{"formula": "Ru3Co2Al5", "sg": "P2/m", "xc": "r²SCAN", "mean distance from the Co site to its 14 nearest neighbours [Å]": 2.686}